Crystal & Symmetry & Case & Theory & Remark & ¹⁷O principal hyperfine coupling constant (smallest in magnitude) [MHz] & Principal component of A(¹⁷O) with the second-largest magnitude [MHz] & Principal component of A(¹⁷O) with the largest absolute value [MHz] & A$_{iso}$^core(¹⁷O) [MHz] \\
\hline
sapphire (aluminum oxide) & - & (Cl$_{\mathrm{O}}$ + La$_{\mathrm{Al}}$) complex, charge 0, spin 1/2, about C1 symmetry, nucleus: O with 4 Al at 1.86 to 2.09 Å and 1 La at 2.81 Å, 2.81 Å from the atom with the most spin & HSE06 & this charge is never the stable one & -63.2 & -63.5 & -74.3 & 1.47 \\
ordered Hf$_{0.5}$Zr$_{0.5}$O$_2$ & Pc, No. 7 & (Y$_{\mathrm{Hf}}$ + Y$_{\mathrm{Zr}}$) complex, polar orthorhombic phase, Hf and Zr in alternate (001) planes, charge -1, spin 1/2, about C1 symmetry, nucleus: O with 1 Hf at 2.06 Å, 1 Zr at 2.11 Å and 2 Y at 2.20 to 2.98 Å, 2.66 Å from the atom with the most spin & HSE06 & this charge is never the stable one & -0.01 & -0.27 & -28.7 & 7.96 \\
baddeleyite-type hafnia & - & (Si$_{\mathrm{Hf}}$ + W$_{\mathrm{Hf}}$) complex, charge -2, spin 1, about C1 symmetry, nucleus: O with 1 Si at 1.70 Å and 2 Hf at 2.13 to 2.15 Å, 4.6 Å from the atom with the most spin & HSE06 & may be spin-contaminated & 12.2 & 12.6 & 24.7 & -2.93 \\
monoclinic zirconium dioxide & P2$_1$/c, No. 14 & (C$_{\mathrm{O}}$ + Sr$_{\mathrm{Zr}}$) complex, charge -1, spin 1/2, on the O site with 3 Zr at a mean 2.09 Å, about C1 symmetry, nucleus: O with 3 Zr at 2.04 to 2.16 Å, 2.73 Å from the atom with the most spin & HSE06 & - & -4.65 & -5.05 & -16.7 & 3.00 \\
magnesium oxide (MgO) & Fm$\bar{3}$m, No. 225 & (Ti$_{\mathrm{Mg}}$ + H$_{\mathrm{i}}$) complex, charge -1, spin 1, about C3v symmetry, nucleus: O with 5 Mg at 2.05 to 2.12 Å and 1 Ti at 2.23 Å, 2.23 Å from the atom with the most spin, mean of 3 alike & HSE06 & - & -0.94 & 1.00 & 2.65 & 0.58 \\
tetragonal SrTiO3 & I4/mcm & Ru on Ti's site, charge 0, spin 1, about C1 symmetry, nucleus: O with 1 Ru at 1.94 Å, 1 Ti at 1.99 Å and 2 Sr at 2.68 to 2.69 Å, 1.94 Å from the atom with the most spin & HSE06 & some of the distortion may be the host's own & 7.80 & -9.37 & -9.93 & 8.86 \\
hexagonal germania & - & (Al$_{\mathrm{Ge}}$ + N$_{\mathrm{O}}$) complex, charge 0, spin 1, about C1 symmetry, nucleus: O with 1 Al at 1.71 Å and 1 Ge at 1.72 Å, 2.76 Å from the atom with the most spin & HSE06 & - & -1.59 & -2.06 & -14.3 & 3.44 \\
β-gallium(III) oxide & C2/m, No. 12 & Hg$_{\mathrm{Ga}}$ center, charge +1, spin 1, on the Ga site with 6 O at a mean 2.00 Å, about Cs symmetry, nucleus: O with 3 Ga at 1.89 to 2.13 Å and 1 Hg at 2.14 Å, 2.14 Å from the atom with the most spin & HSE06 & - & -1.03 & -1.10 & -70.9 & 19.9 \\
alpha-quartz silica & - & (C$_{\mathrm{O}}$ + S$_{\mathrm{O}}$) complex, charge +1, spin 1/2, about C1 symmetry, nucleus: O with 2 Si at 1.61 to 1.62 Å, 2.69 Å from the atom with the most spin & HSE06 & - & -0.98 & -1.13 & -14.9 & 3.56 \\
hexagonal lanthana & P$\bar{3}$m1, No. 164 & Sb$_{\mathrm{La}}$ center, charge +1, spin 1/2, about C3v symmetry, nucleus: O with 4 La at 2.35 to 2.48 Å, 3.99 Å from the atom with the most spin & HSE06 & this charge is never the stable one & -0.53 & -0.53 & -4.12 & 0.90 \\
tetragonal rutile tin dioxide & - & (Ga$_{\mathrm{Sn}}$ + Ga$_{\mathrm{Sn}}$) complex, charge -1, spin 1/2, about Cs symmetry, nucleus: O with 2 Ga at 2.17 Å and 1 Sn at 2.18 Å, with the most spin & HSE06 & - & 81.7 & 83.3 & -320 & 116 \\